Simulation summary

Q: What does r²SCAN+rVV10 give for a top Hf atom (originally bonded to 6 F; already out on the surface, 6.3 Å from its lattice site) carrying 1 OH (the surface has 1 F fewer) on fluorinated monoclinic HfO2(-111), with 18.3 F per nm² (in a rebuilt form of the surface, 1.31 nm² cell) (remark: the surface has many rebuilt forms, and lower ones may exist; the surface is metastable, as it has a lower form)?
A: The QTAIM charge of the Hf atom is 2.84 e, the total Bader charge of the ligands is -0.65 e, the distance the Hf atom is displaced outwards is -1.31 angstrom, the length of the shortest bond between Hf and a surface atom is 2.09 angstrom and the CN of Hf to the surface (remaining bonds, excluding ligands) is 3.